Calculated properties

* FePt2Zn (P4/mmm), (110) surface, 9.8 Å film: PBEsol avg. NN distance r_NN 2.591 Å, slab thickness d between the centres of the outermost atoms 8.212 Å, minimum atomic pair distance r_min 2.544 Å
* Hf4SnGe (P4/mcc), (101) surface, 4.2 Å film: SevenNet-0 (machine-learned potential) specific surface energy 1.49 J m⁻²
* (100)-oriented intermetallic Co2NiCu surface (I-4m2), film thickness 5.3 Å: HSE06 magnetic moment 1.21 μ_B/atom
* K2WO3S (C2/m), neutral W vacancy defect (VW), 28-atom supercell, referenced to the pure elements: r2SCAN+rVV10 (remark: doubtful: it includes the strain energy of another functional's geometry) formation enthalpy 3.97 eV
* CuCdZn2O4 (P3m1), F substituting for O (next to 3 Cd and 1 Cu), 6.25% F: r2SCAN a-axis lattice constant 3.279 Å, unit-cell edge length c 11.09 Å, mean distance between the dopant and its 4 nearest neighbours 2.250 Å, volume change per atom 0.916 %
* intermetallic Pd9NiSn2 (P4/mmm), Pd-site Cd (CdPd) (site 2 of 4), Cd doping level: 2.78%: PBEsol (remark: doubtful) total spin magnetic moment of the cell 4.005 Bohr magnetons
* intermetallic Sc4RhCo2Zn (R-3m): PBEsol near-Fermi-level density of states (DOS, window half-width ≈ 0.4 eV) 0.582 states/eV per atom, largest local magnetic moment (spin contribution) 0.000 Bohr magnetons, spin polarization near E_F 1.93 %
* titanium niobium nitride (TiNb2N3) (P-6m2), (11-20) face, film thickness 8.7 Å: PBEsol specific surface energy 3.03 J m⁻²
* CaCuO2 (P4/mmm), Sc substituting for Ca, 1 in 8: LDA (remark: doubtful: it includes the strain energy of another functional's geometry) energy of substitution -1.62 eV
* (010)-oriented Cd4S3Te surface (Cm), film thickness 10.6 Å: vdW-DF3-opt1 EA 4.49 eV
* rhodium platinum germanide (RhPtGe) (F-43m): r2SCAN calculated bandgap 0.00 eV
* (0001)-oriented intermetallic Ta2W3 surface (R-3m), film thickness 13.9 Å: r2SCAN+SOC (remark: doubtful: it includes the strain energy of another functional's geometry) specific surface energy 4.21 J m⁻²